DFT results

1. BHOH* → BOH* + H* on Mo(111): harmonic transition-state theory on rev-vdW-DF2 (remark: this method missed its lab check on barriers) log10 of the forward rate constant in s⁻¹ at 200 °C 11.1, log10 of the forward rate constant in s⁻¹ at 300 °C 11.4, log10 of the forward rate constant in s⁻¹ at 400 °C 11.7, 300 °C reverse rate constant per site at unit coverages, log10(k/s⁻¹) 10.3
2. elemental silicon, complex of a carbon substitutional and a nitrogen substitutional (C_{Si}–N_{Si}), charge -1, C3v symmetry, local vibrational mode: the highest of 2, 2-fold degenerate: PBEsol at r2SCAN's lattice harmonic vibrational frequency (64-site supercell, single k-point) 785 cm⁻¹